When O vacancy with added N near the amorphous SiO₂/amorphous InGaZnO₄ interface (depth in a-InGaZnO₄ = 6.4 Å, relative to interface 1) is calculated with HISS (remark: one site in one model; a metastable level in HSE06; includes a wider rearrangement of the stack; the same calculation in HSE06 missed its lab check), the thermodynamic transition level ε(+1/0) relative to the valence band maximum of amorphous InGaZnO₄ is 2.37 eV.

When N_O with added F near the a-Al₂O₃/a-InGaZnO₄ interface (depth in a-InGaZnO₄ = 2.5 Å, relative to interface 1) is calculated with r2SCAN (remark: one site in one model; a metastable level in HSE06; the glass itself may hold the carrier; includes a wider rearrangement of the stack; an unsure charge correction; the same calculation in HSE06 missed its lab check), the thermodynamic transition level ε(0/-1) relative to the valence band maximum of amorphous InGaZnO₄ is 0.72 eV and the thermodynamic transition level ε(-1/-2) relative to the valence band maximum of amorphous InGaZnO₄ is 0.74 eV.